compound & system & method & remark & isotropic ¹⁷O hyperfine coupling [MHz] & principal ¹⁷O hyperfine value (smallest in size) [MHz] & principal ¹⁷O hyperfine value (middle in size) [MHz] & principal ¹⁷O hyperfine value (largest in size) [MHz] \\
\hline
amorphous In-Ga-Zn-O (In:Ga:Zn = 1:3:2) & O atom (neighbours Ga at 1.85 Å (which has 4 O), Ga at 1.85 Å (3 O), Zn at 1.98 Å (4 O); 2.8 Å from the defect) at an O vacancy holding one H (charge 0; as H on metal; the missing O was bonded to 2 Ga and 1 Zn; nearest metals Ga at 1.7 Å, Zn at 2.0 Å, Ga at 2.8 Å, Ga at 3.3 Å and Ga at 3.3 Å) & LAK on r2SCAN geometries & not checked against measurements; a learned potential made the glass; it may ionize in a larger cell; this form is never the stable one in HSE06 & -81.0 & -69.0 & -69.0 & -105 \\
amorphous Ga-Zn-O with Ga:Zn = 1:5 & O atom (neighbours Zn at 1.89 Å (which has 3 O), Ga at 1.89 Å (3 O), Zn at 2.08 Å (4 O), Zn at 2.10 Å (4 O); 2.57 Å from the defect) at an O vacancy (charge +1; the missing O was bonded to 1 Ga and 2 Zn; nearest metals Ga at 1.8 Å, Zn at 1.9 Å, Zn at 2.6 Å, Zn at 2.8 Å and Zn at 2.9 Å) & DFT (r2SCAN) & not checked against measurements; a learned potential made the glass; this form is never the stable one in HSE06 & -61.0 & -51.4 & -51.9 & -79.7 \\
amorphous InGaZnO$_{4}$ cooled from the melt at 270 K/ps & O atom (neighbours Zn at 1.96 Å (which has 4 O), Zn at 1.98 Å (5 O), In at 2.08 Å (4 O), Zn at 2.13 Å (4 O); 3.28 Å from the defect) at an O vacancy (charge +1; the missing O was bonded to 2 In and 1 Ga; nearest metals In at 1.1 Å, In at 2.4 Å, Ga at 2.9 Å, Ga at 3.3 Å and Zn at 3.7 Å) & HSE06 on r2SCAN geometries & not checked against measurements; a learned potential made the glass; the structure isn't a minimum in HSE06; this form is never the stable one in HSE06 & -51.8 & -38.5 & -38.8 & -78.1 \\
amorphous Ga-Zn-O with Ga:Zn = 1:1 & O atom (neighbours Ga at 1.92 Å (which has 3 O), Zn at 1.97 Å (4 O), Zn at 2.04 Å (4 O), Zn at 2.08 Å (4 O); 3.25 Å from the defect) at an O vacancy holding one H (charge 0; as H on metal; the missing O was bonded to 2 Ga and 2 Zn; nearest metals Ga at 1.8 Å, Ga at 1.8 Å, Zn at 2.3 Å, Zn at 2.3 Å and Zn at 3.5 Å) & HSE06 on r2SCAN geometries & not checked against measurements; a learned potential made the glass; this form is never the stable one in HSE06 & -103 & -89.0 & -89.0 & -130 \\
amorphous In-Ga-O with In:Ga = 1:2 & O atom (neighbours Ga at 1.82 Å (which has 4 O), Ga at 1.83 Å (4 O), In at 2.20 Å (4 O); 3.16 Å from the defect) at an O vacancy (charge +1; the missing O was bonded to 1 In and 2 Ga; nearest metals In at 2.1 Å, Ga at 2.3 Å, Ga at 2.4 Å, In at 3.1 Å and Ga at 3.5 Å) & HSE06 on r2SCAN geometries & not checked against measurements; a learned potential made the glass; this form is never the stable one in HSE06 & -71.9 & -62.7 & -62.7 & -90.2 \\
amorphous Ga-Zn-O with Ga:Zn = 1:2 & O atom (neighbours Ga at 1.87 Å (which has 4 O), Zn at 1.98 Å (4 O), Zn at 2.03 Å (4 O), Zn at 2.15 Å (4 O); 2.49 Å from the defect) at interstitial H (charge 0; as H on metal; nearest metals Zn at 1.7 Å, Zn at 1.9 Å, Zn at 2.9 Å, Zn at 3.0 Å and Ga at 3.1 Å) & LAK on r2SCAN geometries & a learned potential made the glass; this form is never the stable one in HSE06 & -42.4 & -24.9 & -25.5 & -76.9 \\
amorphous Ga-Zn oxide (Ga:Zn = 2:1) & O atom (neighbours Ga at 1.84 Å (which has 4 O), Ga at 1.84 Å (3 O), Zn at 2.24 Å (6 O); 3.64 Å from the defect) at an O vacancy (charge +1; the missing O was bonded to 2 Ga and 1 Zn; nearest metals Zn at 1.9 Å, Ga at 2.1 Å, Ga at 2.3 Å, Ga at 3.5 Å and Zn at 3.8 Å) & DFT (r2SCAN) & not checked against measurements; a learned potential made the glass; this form is never the stable one in HSE06 & -26.8 & -14.7 & -15.4 & -50.4 \\
amorphous In-Ga oxide (In:Ga = 1:1) & O atom (neighbours In at 2.05 Å (which has 6 O), In at 2.05 Å (4 O), In at 2.14 Å (7 O), Ga at 2.25 Å (5 O); 3.05 Å from the defect) at an O vacancy (charge +1; the missing O was bonded to 3 In; nearest metals In at 2.0 Å, In at 2.0 Å, In at 2.4 Å, Ga at 3.2 Å and In at 3.5 Å) & HSE06 on r2SCAN geometries & not checked against measurements; a learned potential made the glass; this form is never the stable one in HSE06 & -60.5 & -50.4 & -50.5 & -80.5 \\